Calculated properties

crystal; space group; case; method; remark; result
alpha-Al2O3; R-3c; C on Al's site next to C on O's site, in its lowest form at each charge; DFT-r2SCAN; not checked against measurements; "relaxation volume in charge state -1 with the Fermi level at the valence band maximum 3.2 Å³; relaxation volume at charge -1, Fermi level at the bottom of the conduction band -4.7 Å³; dE_f/dε_∥ ((001) biaxial strain, tension positive, charge state -1, EF = E_VBM) -44 meV/%; strain derivative of the defect formation energy for uniaxial stress along [100] (tensile strain positive), charge state -1, EF at the VBM, minimum over defect orientations -26 meV/%; upper limit over orientations of the formation energy vs. tensile strain slope, uniaxial stress along [100], charge -1, Fermi energy at the valence band edge -10 meV/%"
monoclinic hafnium(IV) oxide; #14; Y(Hf)–Cu(i) complex, lowest-energy configuration for each charge state; DFT-r2SCAN; not checked against measurements; "relaxation volume in charge state +2 with the Fermi level at the valence band maximum 14.0 Å³; relaxation volume at charge +2, Fermi level at the bottom of the conduction band 15.7 Å³; dE_f/dε_∥ ((001) biaxial strain, tension positive, charge state +2, EF = E_VBM) -267 meV/%; strain derivative of the defect formation energy under uniaxial tension along [100], charge state +2, Fermi level at the VBM -108 meV/%"
4H-carborundum; -; F(C)–Si(C) complex, lowest-energy configuration for each charge state; DFT-r2SCAN; not checked against measurements; "relaxation volume in charge state +3 with the Fermi level at the valence band maximum 21.1 Å³; relaxation volume at charge +3, Fermi level at the bottom of the conduction band 22.2 Å³; dE_f/dε_∥ ((001) biaxial strain, tension positive, charge state +3, EF = E_VBM) -611 meV/%; strain derivative of the defect formation energy for uniaxial stress along [100] (tensile strain positive), charge state +3, EF at the VBM, minimum over defect orientations -296 meV/%; upper limit over orientations of the formation energy vs. tensile strain slope, uniaxial stress along [100], charge +3, Fermi energy at the valence band edge -177 meV/%"